{"formula": "Si", "case": "platinum–selenium defect pair (Pt_Si–Se_Si), defect charge 0, total spin 1, approximate point group C3v", "xc": "PBEsol on HSE06 geometries", "remark": "the ground state is unsure; a mean over unlike nuclei or directions; not a gapped ground state in this method; sensitive to the k-mesh", "total spin population on the Pt atoms [electrons]": 0.20, "total spin population on the Se atoms [electrons]": 0.05, "total spin population on the Si atoms [electrons]": 1.75}